| formula | symmetry | system | functional | remark | density of states within about 0.4 eV of the Fermi level [states/eV per atom] |
|---|---|---|---|---|---|
| V7ScTa4 | P2/m | dopants on mutually distant sites | DFT (PBEsol) | doubtful: the average over energy may be far from the value at the Fermi level itself, and can even change the other way | 1.320 |